Calculated properties

crystal, space group, theory, result
Sr3Fe2O5, "Immm, No. 71", "r²SCAN+U, with HSE06's ε∞", maximum zone-center phonon frequency with LO-TO splitting 651 cm⁻¹; static birefringence 0.247
YCrGeO5, "Pbam, No. 55", "r²SCAN+U, with HSE06's ε∞", maximum zone-center phonon frequency with LO-TO splitting 880 cm⁻¹; largest principal refractive index 2.04
tetragonal perovskite PbVO3, -, "r²SCAN, with HSE06's ε∞", maximum zone-center phonon frequency with LO-TO splitting 981 cm⁻¹; largest principal refractive index 2.28
BaMo2(PO4)3, "Cc, No. 9", "r²SCAN+U, with HSE06's ε∞", maximum zone-center phonon frequency with LO-TO splitting 1228 cm⁻¹; width of the negative-permittivity region between 770 and 1250 cm⁻¹ 33.1 cm⁻¹
Cu2CoSiO5, C2/m, "r²SCAN+U, with HSE06's ε∞", maximum zone-center phonon frequency with LO-TO splitting 1009 cm⁻¹; static birefringence 0.334
Zn3MnSe4, "P-43m, No. 215", "r²SCAN+rVV10, with HSE06's ε∞", maximum zone-center phonon frequency with LO-TO splitting 257 cm⁻¹
Ca2Mo3O8, "P-1, No. 2", "r²SCAN+U, with HSE06's ε∞", maximum zone-center phonon frequency with LO-TO splitting 739 cm⁻¹; largest principal refractive index 2.32
CrP2O7, P21, "r²SCAN, with HSE06's ε∞", maximum zone-center phonon frequency with LO-TO splitting 1261 cm⁻¹
CuMg2V2O8, P21/c, "r²SCAN+U, with HSE06's ε∞", maximum zone-center phonon frequency with LO-TO splitting 982 cm⁻¹; largest principal refractive index 2.00
Al3CrO6, "R3, No. 146", "r²SCAN, with HSE06's ε∞", maximum zone-center phonon frequency with LO-TO splitting 862 cm⁻¹
In3MoO7, P21, "r²SCAN+U, with HSE06's ε∞", maximum zone-center phonon frequency with LO-TO splitting 907 cm⁻¹; largest principal refractive index 2.31
LiMnTiO4, "C2/c, No. 15", "r²SCAN, with HSE06's ε∞", maximum zone-center phonon frequency with LO-TO splitting 770 cm⁻¹
Ba8V7O22, "R-3m, No. 166", "r²SCAN+U, with PBEsol+U's ε∞", maximum zone-center phonon frequency with LO-TO splitting 930 cm⁻¹
fresnoite-type K2V3O8, -, "r²SCAN, with HSE06's ε∞", maximum zone-center phonon frequency with LO-TO splitting 1051 cm⁻¹
RbGdZnO3, "Cmcm, No. 63", "r²SCAN, with HSE06's ε∞", maximum zone-center phonon frequency with LO-TO splitting 596 cm⁻¹
Ca4MnO5, "I4/m, No. 87", "r²SCAN+U, with HSE06's ε∞", maximum zone-center phonon frequency with LO-TO splitting 581 cm⁻¹; reciprocal effective permittivity for polarons (1/ε∞ − 1/ε0) 0.255
MnMoTeO6, P21212, "r²SCAN+U+rVV10, with HSE06's ε∞", maximum zone-center phonon frequency with LO-TO splitting 980 cm⁻¹; largest principal refractive index 2.17
perovskite gadolinium scandium oxide, -, "r²SCAN, with HSE06's ε∞", maximum zone-center phonon frequency with LO-TO splitting 697 cm⁻¹; static birefringence 0.689
FeAs2S4, "Pnma, No. 62", "r²SCAN, with PBEsol+U's ε∞", maximum zone-center phonon frequency with LO-TO splitting 395 cm⁻¹; static birefringence 1.98
gadolinium zirconate, "Fd-3m, No. 227", "r²SCAN, with HSE06's ε∞", maximum zone-center phonon frequency with LO-TO splitting 769 cm⁻¹; width of the negative-permittivity region between 770 and 1250 cm⁻¹ 0 cm⁻¹
NiMnSc2O6, "P2_1/c, No. 14", "r²SCAN, with HSE06's ε∞", maximum zone-center phonon frequency with LO-TO splitting 776 cm⁻¹; static birefringence 0.704
iron(II) orthogermanate, "Fd-3m, No. 227", "r²SCAN+U, with PBEsol+U's ε∞", maximum zone-center phonon frequency with LO-TO splitting 743 cm⁻¹
MnFe3Nb8O24, "P2, No. 3", "r²SCAN+U, with HSE06's ε∞", maximum zone-center phonon frequency with LO-TO splitting 878 cm⁻¹
Mg8Mn3O11, "R-3m, No. 166", "r²SCAN+U, with HSE06's ε∞", maximum zone-center phonon frequency with LO-TO splitting 697 cm⁻¹; reciprocal effective permittivity for polarons (1/ε∞ − 1/ε0) 0.216